Computed values

Q: What does r²SCAN molecular dynamics give for the In PKA in InGaAs2 (CuAu-ordered zinc blende, PKA bonded to 4 As, 144-atom supercell, 0 K, recoil ≈3° off [111], 2° from the nearest bond direction, impact parameter 0.1 Å to the As atom 2.6 Å ahead) (remark: not checked against measurements)?
A: The TDE for any surviving defect is 10.4 eV and the threshold displacement energy for Frenkel pair formation (not necessarily involving the struck atom) is 10.4 eV.